DFT results

| Crystal | Symmetry | Functional | Result |
|---|---|---|---|
| Li3AgTe4 | Pnma | r2SCAN+rVV10 with independent particles and HSE06's gap | electronic permittivity by independent particles 9.11; spread of the onset of absorption between polarisations 0.18 eV; limiting solar efficiency of a film 30 nm thick 12.4 %; absorption coefficient at 589 nm 7.30 per μm |
| TaI2Cl2 | Immm | r2SCAN+rVV10 with independent particles and HSE06's gap | electronic permittivity by independent particles 5.73; limiting solar efficiency of a film 500 nm thick 12.3 %; absorption coefficient at 589 nm 0.44 per μm |
| RbAuSe | Pmma | r2SCAN+rVV10 with independent particles and r2SCAN+rVV10's gap | electronic permittivity by independent particles 6.18; spread of the onset of absorption between polarisations 1.09 eV |
| K4HgAs2 | R-3m | an independent-particle absorption spectrum (r2SCAN+rVV10, shifted to HSE06's gap) | electronic permittivity by independent particles 5.54; spread of the onset of absorption between polarisations 0.16 eV; birefringence at 1310 nm 0.825; refractive index at 1310 nm 2.42; theoretical height of the onset of absorption above the band gap 0.66 eV |